First-principles data

With PBEsol, we obtain for TaWMo(100) (No. 42) (4.8 Å thick layer) a work function of 4.09 eV.